* LaCrCl5F in I4mm: DFT-PBEsol (remark: doubtful: the cell and its end members may not have kept one structure) enthalpy of mixing ΔH_mix from the Fm-3m end members LaCrF6 and LaCrCl6 6.903 meV atom⁻¹